Computed values

vapor-phase oxidative addition reaction between Ir(acac)(CO) and H2S yielding IrH(acac)(SH)(CO), acac: acetylacetonate
functional: ωB97X-D3(BJ)
r(S···H) in the product (cleaved bond): 2.97 Å
BO_Mayer(S–H) of the broken bond in the product: 0.05
r(Ir–S) for the bond formed in the product: 2.28 Å
Ir–S Mayer bond order in the product (new bond): 1.07
r(Ir–H) for the bond formed in the product: 1.53 Å
Ir–H Mayer bond order in the product (new bond): 0.96